Simulation summary

Task: estimate the PBE0-D3(BJ) result for the gas-phase reaction PCl2(OSiMe3) → PCl2 + OSiMe3.
Answer: interatomic distance from phosphorus to the oxygen atom of the leaving ligand in the reactant 1.573 Å, summed Wiberg-Mayer bond order to the departing ligand 0.94, compliance-based force constant of the bond that breaks 538 N/m, Bader charge of the leaving ligand in the reactant -0.74 e and bond snapping energy (electronic, unrelaxed fragments) 429 kJ/mol